formula  system  functional  remark  bond length O-C [Å]  bond length O-Si (to the surface) [Å]  hydrogen-bond length from H to its acceptor (accepted from O) [Å]  height above the adsorbate-free surface's top heavy atom [Å]
α-cristobalite SiO2(101) with 2.4 OSiMe3 and 2.4 OH per nm²  O atom (in C5H8O2; bonded to C, and to Si of the surface; accepting an H bond from O) of reacted acetylacetone (enol) (turned into C6H11O2 (with CH3 from the slab, on Si)), coverage 0.61 per nm²  r2SCAN+rVV10  one of several forms of this termination; other products may be lower  1.45  1.64  1.80  -1.2